First-principles data

crystal  case  method  remark  result
amorphous In-Ga-Zn oxide (In:Ga:Zn = 4:1:1)  O atom (bonded to 1 In and 2 Ga; 2.74 Å from the defect) at interstitial H (charge +1; as a hydroxyl; nearest metals Ga at 2.6 Å, In at 2.6 Å, In at 2.8 Å, In at 3.0 Å and In at 3.3 Å)  HSE06 on r2SCAN geometries  such values missed their lab check; a learned potential made the glass; the structure isn't a minimum in HSE06; includes a lasting rearrangement of the glass  C_Q(¹⁷O) 7.01 MHz
aqueous cleavage of the Si-O bond of Si(OH)2-O in the ring Si(OH)2O(SiH2O)2 (a cluster model of strained SiO2) by F⁻ with NH4⁺  1 M pre-complexed etchant, +3 explicit H2O, associative route  r2SCAN-D4/SMD//B3LYP-D4  this method missed its lab check  Gibbs free energy of association of the separated reactants into the reactant complex at 25 °C 6.5 kJ mol⁻¹; ΔG‡(TS1) vs. separated reactants (Si–F formation, 25 °C) 32.5 kJ mol⁻¹; Gibbs free energy of the intermediate (adduct) relative to the separated reactants at 25 °C 17.2 kJ mol⁻¹; ΔG(isolated reactants → transition state 2) for cleavage of the Si–O bond at 25 °C 41.3 kJ mol⁻¹; Gibbs free energy of the product complex relative to the separated reactants at 25 °C -0.4 kJ mol⁻¹
V_O with added N near the a-Al$_{2}$O$_{3}$/a-InGa$_{3}$Zn$_{2}$O$_{8}$ interface  d$_{int}$ = 5.2 Å (in a-Al$_{2}$O$_{3}$, from interface #1)  HSE06  one site in one model; shallow levels aren't counted; the defect moves or rebonds away from this site; includes a wider rearrangement of the stack; a more oxidized form may be more stable  stable charge state at the VBM of amorphous InGa$_{3}$Zn$_{2}$O$_{8}$ 5 e
amorphous InGaO_x (In/Ga = 1/2)  O atom (bonded to 2 Ga; 3.26 Å from the defect) at an O vacancy holding two H (charge +2; as one H on metal and a hydroxyl; the missing O was bonded to 3 Ga; nearest metals Ga at 1.8 Å, Ga at 2.3 Å, Ga at 2.7 Å, Ga at 3.0 Å and Ga at 3.0 Å)  LAK on r2SCAN geometries  such values missed their lab check; a learned potential made the glass  C_Q(¹⁷O) -6.26 MHz
diamond cubic Si  complex formed by an interstitial sodium atom and a substitutional gold impurity, charge +1, spin 1/2, about Cs symmetry, nucleus: Si with 4 Si at 2.35 to 2.36 Å, 3.77 Å from the atom with the most spin, mean of 2 alike  HSE06  the ground state is unsure  Voronoi atomic spin population ρ 0.032 electrons; atomic s spin population ρ$_{s}$ (PAW sphere) 0.002 electrons; spin-up minus spin-down p occupation in the atom's PAW sphere 0.013 electrons; N$_{d}$↑ − N$_{d}$↓ in the atom's PAW sphere 0.001 electrons
amorphous In-Zn oxide (In:Zn = 1:3)  In atom (with a share of the trapped electrons; neighbours O at 2.11, 2.22 and 2.27 Å; nearest metal Zn at 2.72 Å; 1.88 Å from the defect) at an O vacancy holding one H (charge -1; as H on metal; the missing O was bonded to 3 In and 1 Zn; nearest metals Zn at 1.8 Å, In at 1.9 Å, Zn at 2.0 Å, In at 2.8 Å and In at 3.7 Å)  r²SCAN  a learned potential made the glass; it may ionize in a larger cell; metals trap two of the electrons, and in HSE06 such forms are almost never as stable as charge +1; includes a lasting rearrangement of the glass  defect-induced increase in the s-electron population of the atom's sphere 0.20
diamond-cubic Ge  complex formed by a substitutional carbon impurity and a substitutional bismuth impurity, at the measured lattice, charge 0, spin 1/2, about C3v symmetry, nucleus: Ge with 4 Ge at 2.44 to 2.46 Å, 3.65 Å from the atom with the most spin, mean of 3 alike  DD-PBE0 on HSE06 geometries  the isotropic part lacks core polarization  a$_{iso}$(⁷³Ge) -8.67 MHz; uniaxial part (A∥ − A$_{iso}$)/2 of the Ge-73 hyperfine tensor -0.43 MHz
bare Cu(111)  gain peak (mostly the antisymmetric deformation of CH3 bonded to C) in the infrared difference spectrum (after less before, reacting groups only, field normal to the surface, 20 cm-1 line width) of the step EtSH → SEt* + H* (EtSH dissociates at a bond to H), 0.9 nm² cell  r2SCAN+rVV10  not checked against measurements; the product may have lower forms  increase in I$_{IR}$ per cell, reported as one line of the same peak amplitude 6.1 km/mol